Simulation summary

Ba₂Cu₂S₃O in Fmmm, No. 69 | SevenNet-0 (machine-learned potential) (remark: doubtful: the cell and its end members may not have kept one structure) | energy of mixing from BaCuO2 and BaCuS2 in the P4/mmm structure: 68.55 meV/atom